Calculated properties

* Hg2LiNaTe2 [P-3m1]: revTPSS (remark: doubtful: it includes the strain energy of another functional's geometry) formation energy -0.34 eV per atom
* Ba2F2ClI [P4mm], -0.5% uniaxial strain along [110]: PBEsol energy relative to the unstrained cell 0.102 meV/atom, uniaxial stress, positive in tension -0.230 GPa